Q: What does RPBE ΔSCF on r²SCAN+rVV10 geometries give for a surface Mo atom (bonded to 10 Mo, and to O of the adsorbate; level with the adsorbate-free surface's top heavy atom; one of 3 alike) beside intact adsorbed HCOOH on uncovered (110) face of molybdenum (coverage 0.89 per nm²)?
A: The core-level Mo 3d5/2 binding energy (from the Fermi level, calibrated to one measured line) is 227.83 eV and the core-level Mo 3d5/2 binding-energy shift (relative to the substrate's own line) is -0.07 eV.